Simulation summary

1. Sb2Se3 (antimony(III) selenide) (space group Pnma), ultrathin sheet, 2 layers: DFT (LDA) conduction band minimum below the vacuum level 4.5 eV [experiment: Sb2Se3 (Pnma): electron affinity = 4.15 eV]